{"compound": "ZrNiGa intermetallic", "space_group": "P6̄2m", "method": "r²SCAN+rVV10", "B0 [GPa]": 158}
{"compound": "Sb4Te3Se3", "space_group": "Cm", "method": "the study of doping limits (r²SCAN+rVV10, against HSE06's band edges)", "n-type doping limit below the CBM [eV]": 0.06, "p-type doping limit above the VBM [eV]": -0.55}
{"compound": "Mg3Rh2Al", "space_group": "Fd-3m", "method": "r²SCAN", "formation energy from the elements [eV per atom]": -0.62}
{"compound": "barium zirconium oxide (Ba₃Zr₂O₇)", "space_group": "I4/mmm", "system": "(001) slab", "method": "r²SCAN+rVV10", "EA (semi-local DFT) [eV]": 0.40, "semilocal IP [eV]": 4.13}
{"compound": "barium zinc fluoride", "space_group": "Cmc2₁", "method": "r²SCAN+U, scaled to measurement", "remark": "relaxed in a higher quartet, so perhaps too high", "Mn²⁺ luminescence energy from r2SCAN+U [eV]": 2.01}
{"compound": "hafnium titanium nitride (Hf₅TiN₆)", "space_group": "P3̄m1", "method": "r²SCAN", "average volume per atom [A^3/atom]": 11.4}
{"compound": "FeBi₂ intermetallic", "space_group": "I4/mcm", "method": "r²SCAN", "net magnetic moment μ [μB per atom]": 0.00}
{"compound": "Bi₂P₄O₁₃", "space_group": "C2/c", "method": "r²SCAN", "shear modulus μ [GPa]": 36, "Young's modulus E [GPa]": 87}
{"compound": "paraelectric antimony sulphoiodide (103) surface", "space_group": "Pnma", "method": "r²SCAN+rVV10", "surface energy per unit area [J/m^2]": 0.26}
{"compound": "potassium manganese oxide (K₃MnO₃)", "space_group": "P2₁/c", "method": "r²SCAN+U", "shear modulus μ [GPa]": 19, "Young's modulus E [GPa]": 49}
{"compound": "InGeSe", "space_group": "R3̄m", "method": "r²SCAN", "formation energy from the elements [eV per atom]": -0.45}
{"compound": "perovskite yttrium orthochromite", "method": "r²SCAN", "net magnetic moment μ [μB per atom]": 0.00}